Crystal & Space group & Case & Method & Remark & Result \\
\hline
amorphous SiO2 with a methylated surface, used as a model of SiOCH, having 2.8 Si-CH3 and 1.4 OH per square nanometer & - & reaction O-H* + Ru(chd)(CO)3 → O-Ru(CO)3(chd·H)* (Ru(chd)(CO)3 = tricarbonyl(1,3-cyclohexadiene)ruthenium), 1.45 nm² of surface per supercell & r²SCAN+rVV10 & not checked against measurements; one patch of a glass that a learned potential made; the slab may have a lower form & final-state energy with products adsorbed, relative to reactants at infinite separation -0.48 eV \\
interstitial H atom in the vicinity of the a-HfO2/a-InGaZnO4 interface & - & distance to interface 1 = 5.2 Å, in a-HfO2, CN(O) = 1 at q = +1, CN(Hf) = 2 at q = -1 & DFT (r2SCAN) & one site in one model; one charge is only metastable; not converged with the cell's size; the same calculation in HSE06 missed its lab check & Fermi level above the amorphous InGaZnO4 VBM at which charge states +1 and -1 have equal formation energy 3.24 eV \\
monoclinic zirconium oxide & - & Cr-on-Zr substitution (Cr_Zr), total magnetic moment 3 μB for q = -1 and 4 μB for q = -2 & hybrid DFT (HSE06) & one vibration describes it poorly; such barriers missed their lab check, and real ones can be far lower & electron capture barrier Eb (classical, CCD, initial charge state q = -1) 0.05 eV; Marcus barrier for conduction-band electron capture by the -1 charge state 0.09 eV \\
amorphous indium gallium zinc oxide with an atomic ratio of In:Ga:Zn = 1:2:1 & - & O atom (bonded to 1 In and 2 Ga; to 1 In, 2 Ga and 1 Zn without the defect; 3.79 Å from the defect) at an O vacancy (charge 0; the missing O was bonded to 1 In and 2 Ga; nearest metals In at 1.6 Å, Ga at 1.7 Å, Ga at 2.9 Å, In at 3.1 Å and Zn at 3.4 Å) & DFT (r2SCAN) & not checked against measurements; a learned potential made the glass; includes a lasting rearrangement of the glass; with the core hole its sign may differ & initial-state O 1s core-level shift (CLS) from the mean O binding energy in the defect-free film -0.32 eV; O 1s binding energy shift in the initial-state approximation, relative to the same atom without the defect -0.22 eV \\
bilayer α-In2Se3 with AcBbA BcCaB stacking (tetrahedral sides facing each other) & - & with -2% biaxial strain applied, stacking notation starts at the bottom, capitals mark anions & HSE06 on r²SCAN+rVV10 geometries & not checked against measurements; a layer's own planes slip at some shifts, so it may keep its form only by symmetry & change in average atomic-site electrostatic potential from the bottom layer to the top layer -5.4 mV \\
CH3C(C)O* + O* → CH2C(C)O* + OH* on Ru(10-15) & - & - & harmonic transition-state theory on rev-vdW-DF2 & this method missed its lab check on barriers & log10 of the site-normalized forward rate constant in s⁻¹ at unit coverages, 200 °C 0.1; log10 of the site-normalized forward rate constant in s⁻¹ at unit coverages, 300 °C 2.3; log10 of the site-normalized forward rate constant in s⁻¹ at unit coverages, 400 °C 3.8; log10 of the reverse reaction rate per site in s⁻¹ at unit coverages and 300 °C 2.7 \\
N,N'-dimethyl-2,4-pentanediimine (enamine) adsorbed on bare Cu(111) & - & undissociated, 1.14 molecules/nm² & r²SCAN+rVV10 & - & substrate deformation energy E_def,sub 0.14 eV; adsorbate deformation energy 0.35 eV; interaction energy (E_int) of the distorted fragments, adsorbate and surface -1.95 eV; nonlocal correlation contribution to the adsorption energy (dispersion) -0.82 eV \\
the gas-phase dissociative electron attachment e⁻ + PO2Br → PO2⁻ + Br & - & - & ωB97M-V//ωB97X-D3(BJ) & not checked against measurements & reaction threshold energy from thermochemistry at 0 K -0.66 eV \\
reaction Ir(MeCp)(cod)* → Ir(cyclo[C(CH2)CHCHCHCH])(cod)* + H* on Ir(111) precovered with 1.2 (MeCp) per nm² & - & 1.61 nm² cell, cod: 1,5-cyclooctadiene & RPBE//rev-vdW-DF2 & any barrier to entering the layer is left out & transition-state level on the energy profile, with the gas-phase reactant as zero 1.60 eV \\
wurtzite gallium(III) nitride & - & Al-on-Ga substitution next to the Ga vacancy (Al_Ga–V_Ga), lowest-energy structure on the migration pathway & hybrid DFT (HSE06) & a rival form or path lies close; not checked against measurements & lowest principal elastic dipole moment at charge -3 and EF = Ev (positive sign: defect expands the lattice) 2.2 eV; median eigenvalue of Pij for q = -3 and EF = Ev (positive = lattice expansion) 2.4 eV; maximum principal elastic dipole, charge -3, EF − E_VBM = 0 (positive for expansion) 7.0 eV \\
the reaction Al(N(CH3)2)F* → Al(N(CH3)2)* + F* on Al-terminated γ-TiAl(110) & - & - & RPBE//rev-vdW-DF2 & - & activation barrier relative to the adsorbed reactant 1.00 eV \\
sapphire (aluminium oxide) & - & Ga-on-Al substitution next to the O vacancy (Ga_Al–V_O), net charge 0 e & DFT (r2SCAN) & such values missed their lab check & average initial-state O 1s core-level shift (CLS, binding-energy scale) from pristine bulk for 2 atoms in the shell 2.4 Å from the defect center, lower in value of the shell's 2 environments -0.23 eV; initial-state O 1s core-level binding energy shift relative to the pristine crystal, averaged over 2 atoms at 2.4 Å from the defect center (higher value of 2 inequivalent site types at that distance) 0.03 eV; O 1s EB(defective) − EB(pristine) in the initial-state picture for an atom 2.7 Å from the defect centre 0.31 eV; mean initial-state O 1s binding energy shift of 2 atoms at 2.8 Å from the defect centre, relative to the pristine crystal 0.18 eV; O 1s EB(defective) − EB(pristine) in the initial-state picture for an atom 3.0 Å from the defect centre 0.13 eV; initial-state ΔEB(O 1s), defective minus perfect crystal, for a single atom 3.1 Å from the defect centre (lower signed value of 2 site types there) 0.32 eV \\
Rh(111) with 4.0 Cl per nm² on its terrace & - & etch step *RhCl2 + *Cl → RhCl3(g) (the Rh is an adatom, and takes Cl from the terrace), 0.99 nm² cell & r²SCAN+rVV10 & its electronic state is in doubt; r2SCAN+rVV10's magnetism here may be an artefact & ΔE_ZPE for the activation barrier -0.01 eV \\
Si40C44H60 model of a-SiC:H at 42 at% H & - & reaction Si-Si + HF → Si-F + H-Si of one molecule with one Si-Si bond, local environment of one typical 2.21 Å bond: 1 H, 2 C and 1 Si around the attacked Si, 3 C and 1 Si around the departing Si, with angles of 88°, 100° and 115° to the bond at the latter & rev-vdW-DF2 on r²SCAN+rVV10 geometries & the same calculation in r2SCAN+rVV10 missed its lab check on reaction energies; the glass is a bond-switching model; other bonds change too; the attacked bond doesn't fully break & energy of the product minus that of the free molecule plus the empty glass 0.05 eV \\
rutile GeO2 & P42/mnm & Sb on Ge's site, charge +1, no free-carrier scattering, 1e20 defects/cm³, averaged over directions & r²SCAN + T-matrix and Boltzmann transport & this method missed its lab check on dopants that give free carriers; the defect's scattering is probably a little low & decrease in the lattice contribution to the thermal conductivity at room temperature 9.4 %; defect contribution to the thermal resistivity at room temperature 1.9 m K/kW \\
surface dissociation step H2(ad) → 2 H(ad) on molybdenum(110) with a pre-existing chlorine coverage of 8.9 atoms per nm² & - & slab area 1.12 × 10⁻¹⁴ cm² per cell & optB88-vdW//rev-vdW-DF2 & not checked against measurements; the layer rearranges into a higher form than its reference, and a lower one may exist & ΔE_rxn (species adsorbed separately) -0.22 eV \\